Calculated properties

gaseous NiMe⁺, triplet, cation of: methylnickel
functional: r2SCAN-D4//ωB97X-D3(BJ)
remark: the singlet is spin-contaminated, so the true gap is probably about twice this
S–T gap E<sub>singlet</sub> − E<sub>triplet</sub> (without ZPVE): 0.51 eV

monoclinic (P21/c) ZrO2 with La on 3.12% of the cation sites, Y on 3.12% of the cation sites and compensating vacancies on 1.56% of the O sites, stress-free, one quasi-random Zr30LaYO63 cell
functional: r2SCAN+rVV10
monoclinic cell angle: 98.9 deg
cell volume per cation: 35.46 Å3